First-principles data

According to r2SCAN, perovskite SrIrO3 [Pnma] has a total magnetic moment per atom of 0.20 μB per atom.

At the r²SCAN+rVV10 level, Cs$_4$Ag$_{21}$Cd$_{12}$ [No. 147] shows a D$_{calc}$ of 6.88 g cm⁻³, a formation energy ΔE$_{cp}$ relative to the most competing phases of 28 meV/atom, a cohesive energy (E$_{coh}$) of 2.34 eV per atom and a density of states at the Fermi level of 0.33 per eV per atom.